HSE06 predicts that the B$_\text{i}$ defect in O$_{66.67}$Hf$_{16.67}$Si$_{16.67}$ glass (average over sites) (remark: this method missed its lab check; a learned potential made the glass; only 2 of 6 sites gave a value) has a vertical level above valence band (charge +2 to +1) of 4.60 eV and a vertical level below conduction band (charge +2 to +1) of 1.26 eV.